DFT results

crystal & symmetry & system & theory & electron effective mass [mₑ] \\
\hline
Ga₃AlP₃As & Cm & -1.5% biaxial strain in the (001) plane & PBE+D3(BJ) & 0.14 \\
LiLu4GaS8 & F-43m & - & DFT (PBEsol) & 0.25 \\